DFT-r2SCAN run on low-density amorphous InGaZnO4 (mass density 5.53 g/cm³) containing an H_i defect, -1 charge state, H–Zn and H–In bond lengths 1.65 and 1.85 Å, shortest H···O distance 2.74 Å (remark: a learned potential made the glass; this method's wavenumbers just missed their lab check) finished: frequency of the highest harmonic H mode = 1726 cm-1, Q_B(H) = -0.43 e